Computed values

Within PBE+D3(BJ), a Pb-on-Ga substitution in GaSbTe3 in R3m, #160 (14.3% Pb) is found to have an electronic DOS in a window of about ±0.4 eV centered on the Fermi energy of 0.387 states/eV per atom.

Within MACE-MPA-0 (machine-learned potential), the (001) surface of SrPtIn2 in Cmcm (8.0 Å film) is found to have a surface formation energy of 0.72 J/m².

BaNbO3 in R-3m was studied in GGA-PBE, where its density ρ equals 6.563 g/cm³, its mean nearest-neighbour distance equals 2.235 Å and its average bond length from Nb to its 6 closest atoms equals 2.065 Å.

6R-CaGe2 was studied in GGA-PBEsol, where its mean atomic volume equals 22.9 Å³/atom.

an InGaAlSb3(100) slab in Imm2, #44 (6.7 Å film) was studied in GGA-PBEsol, where its mean nearest-neighbour distance equals 2.693 Å, its distance between the top and bottom atomic planes of the slab equals 5.109 Å and its closest atom–atom distance equals 2.648 Å.

A Bi-on-Sn substitution in SnWTe4 in P-6m2, #187 (1 in 4) was studied in optB88-vdW, where its electronic DOS in a window of about ±0.4 eV centered on the Fermi energy equals 0.409 states/eV per atom.

A sheet of CdI2-type FeBr2 in P-3m1 (1 layer) was studied in rev-vdW-DF2, where its electronic DOS in a window of about ±0.2 eV centered on the Fermi energy equals 0.940 states/eV per atom, its DOS spin polarization near E_F equals -100 % and its maximum site-projected spin moment equals 3.452 μB.

RuNi2Si3 in P-4m2, #115 was studied in DFT-LDA, where its electronic DOS in a window of about ±0.4 eV centered on the Fermi energy equals 0.614 states/eV per atom.

Al substituting for Sn in SnSi3 in R3m (1 in 7) was studied in r²SCAN, where its cell parameter a equals 4.006 Å, its unit-cell parameter c equals 19.98 Å, its doped-site bond distance d_avg, averaged over the 4 nearest neighbours equals 2.428 Å and its change in average atomic volume equals -1.486 %.

Within PET-MAD-S 1.6+D3(BJ) (machine-learned potential), an ultrathin sheet of ScBiSb2Se3Te3 in Pm, #6 (2 layers) is found to have a cleavage energy of 0.34 J/m².

Within HSE, ScGaP2O8 in P-4, #81 is found to have a calculated bandgap energy of 6.84 eV.

Within rev-vdW-DF2, a Te-on-Se substitution (site 4 of 4) in a sheet of GeSb2Se4 (1 in 16) is found to have a cell parameter a of 4.003 Å, a geometric thickness (center to center of the outermost atoms) of 10.77 Å, a doped-site bond distance d_avg, averaged over the 3 nearest neighbours of 2.977 Å and a per-atom area change ΔA/A_0 of 0.759 %.

WGeSi in I4mm, #107 (under -1% of biaxial strain in the (001) plane) was studied in GGA-PBE, where its electronic DOS in a window of about ±0.4 eV centered on the Fermi energy equals 0.217 states/eV per atom.

In experiments on TiO2 (rutile, P42/mnm), the electron affinity is 4 eV. Within HSE, the (010) surface of brookite TiO2 in Pbca (13.9 Å film) is found to have an EA of 5.08 eV.

an Al2Cu(100) slab in C2/m, #12 (20.1 Å film) was studied in GGA-PBE, where its mean nearest-neighbour distance equals 2.642 Å, its distance between the top and bottom atomic planes of the slab equals 18.18 Å and its closest atom–atom distance equals 2.629 Å.

an ordered PtSn0.5Si0.5(100) slab in Pmn2_1, #31 (3.6 Å film) was studied in PET-MAD-S 1.6 (machine-learned potential), where its surface formation energy equals 0.97 J/m².

The (11-20) surface of KBiS2 in R-3m (4.2 Å film) was studied in GGA-PBE, where its EA equals 2.18 eV.

A neutral Si-on-Sn antisite in Sn2GeSiO8 in C2/m, #12 (36-atom cell, from the pure elements) was studied in SevenNet-l3i5 (machine-learned potential), where its defect formation enthalpy ΔH_f equals -2.28 eV.

Within DFT-LDA, an ultrathin sheet of Hf2VS3Te3 in Cm, #8 (1 layer) (remark: doubtful) is found to have a work function of 5.34 eV.

The (110) surface of CaHF in F-43m (11.5 Å film) was studied in PET-MAD-S 1.6 (machine-learned potential), where its surface formation energy equals 0.68 J/m².

Within GGA-PBEsol, a NiFe(001) slab in Pmma, #51 (4.3 Å film) is found to have a magnetic moment per atom of 1.77 μ_B/atom.

As measured, AlAs (F-43m) has an ionisation energy of 6 eV. a wurtzite AlAs(11-20) slab (12.0 Å film) was studied in WC, where its ionization potential equals 5.36 eV.

Hf4CN3 in Pm-3m, #221 was studied in GGA-PBE, where its cell parameter a equals 4.562 Å.

a MnFe5(100) slab in P2/m, #10 (4.8 Å film) was studied in r²SCAN (remark: doubtful), where its work function equals 4.17 eV.

Within DFT-LDA, a S-on-As substitution in ordered AlP0.8As0.2 in R3m, #160 (1 in 4) is found to have a substitution energy of -0.42 eV.

Within DFT-LDA, an ultrathin sheet of Si3H in P-3m1, #164 (2 layers) is found to have an electron effective mass m* of 0.21 mₑ.

a Sc3Cd(0001) slab in P6_3/mmc, #194 (15.6 Å film) was studied in WC (remark: doubtful: it includes the strain energy of another functional's geometry), where its surface formation energy equals 1.30 J/m².

Within LAK, Co2Ni2As3P in Pmm2 is found to have an electronic DOS in a window of about ±0.4 eV centered on the Fermi energy of 0.534 states/eV per atom.

When bulk NiB (Cmcm) is measured, the band gap is 0 eV (metallic, no gap). a CrB-type NiB(100) slab (7.2 Å film) was studied in GGA-PBEsol, where its calculated bandgap energy equals 0.00 eV.

Measurements on InP (F-43m) find a surface energy of 0.86 J/m² (single crystal, (110) face, indentation bend fracture). Within MACE-MPA-0 (machine-learned potential), the (001) surface of rock-salt InP in Fm-3m (13.7 Å film) is found to have a surface formation energy of 0.26 J/m².

CdSnGe2Te2 in R3m, #160 was studied in PBE+D3(BJ), where its electronic DOS in a window of about ±0.4 eV centered on the Fermi energy equals 0.268 states/eV per atom.

An ultrathin sheet of AlP was studied in HSE, where its EA equals 2.62 eV.